Within r²SCAN+rVV10, Rb2NaYbBr6 (Fm-3m, #225) is found to have a mean Bader basin volume V_Bader of Rb of 32.4 Å3, a mean Bader basin volume V_Bader of Na of 8.6 Å3, a mean Bader basin volume V_Bader of Yb of 14.2 Å3 and a mean Bader basin volume V_Bader of Br of 41.8 Å3.

Rb2C3O3N3H (Cmcm) was studied in DFT-r2SCAN, where its mean Bader basin volume V_Bader of Rb equals 25.4 Å3, its mean Bader basin volume V_Bader of C equals 4.5 Å3, its mean Bader basin volume V_Bader of O equals 16.7 Å3, its mean Bader basin volume V_Bader of N equals 15.8 Å3 and its mean Bader basin volume V_Bader of H equals 2.3 Å3.